DFT results

DD-PBE0 on HSE06 geometries gives Cl_C–Ti_Si in 4H-SiC (space group P63mc) (4H polytype, charge 0, spin 1/2, on the quasi-cubic site of C and the quasi-cubic site of Si, about Cs symmetry, nucleus: C with 4 Si at 1.87 to 1.89 Å, 4.05 Å from the atom with the most spin, mean of 2 alike) (remark: the ground state is unsure) a carbon-13 contact hyperfine coupling of 14.1 MHz, a ¹³C anisotropic hyperfine parameter b (A∥ = a + 2b) of 1.00 MHz and a Voronoi spin population of the atom of 0.010 electrons.
r2SCAN on HSE06 geometries predicts that N_C–Sn_C in cubic diamond (C) (charge 0, spin 1/2, about Cs symmetry, nucleus: C with 4 C at 1.53 to 1.55 Å, 2.35 Å from the atom with the most spin) (remark: in a test radical the isotropic part was over 25% off the all-electron value) has a carbon-13 contact hyperfine coupling of 16.0 MHz and a ¹³C anisotropic hyperfine parameter b (A∥ = a + 2b) of 1.50 MHz.